TaI5 on α-cristobalite SiO2(101) with 4.9 single silanols per nm², coverage 0.61 per nm², intact / HSE06-D3//r2SCAN+rVV10 (remark: the same calculation in r2SCAN+rVV10 missed its lab check) / adsorbate binding energy E_b (more negative = stronger binding): -1.44 eV